First-principles data

compound  space group  case  method  remark  result
Ti2AlC  P63/mmc  Ni on Al's site  optB86b-vdW on r2SCAN geometries  not checked against measurements  Ni impurity formation energy, referenced to bulk Ni and bulk Al 1.47 eV
titanium monosilicide (TiSi)  Pnma  substitutional Ru impurity at the Si site (Ru_Si)  r2SCAN  not checked against measurements  Ru impurity formation energy, referenced to bulk Ru and bulk Si 1.56 eV
HfC  Fm-3m  Cr on Hf's site, rich limits set by the pure elements or spontaneous vacancies, ignoring other compounds  PBEsol on r2SCAN geometries  not checked against measurements  defect formation energy of dissolved Cr, Hf-rich chemical potentials, bulk Cr reference 2.73 eV; defect formation energy of dissolved Cr, C-rich chemical potentials, bulk Cr reference 1.51 eV
vanadium(III) nitride (VN)  P-6m2  substitutional Fe impurity at the N site (Fe_N), rich limits set by the pure elements or spontaneous vacancies, ignoring other compounds  PBEsol on r2SCAN geometries  not checked against measurements  defect formation energy of dissolved Fe, V-rich chemical potentials, bulk Fe reference 5.23 eV; defect formation energy of dissolved Fe, N-rich chemical potentials, bulk Fe reference 7.99 eV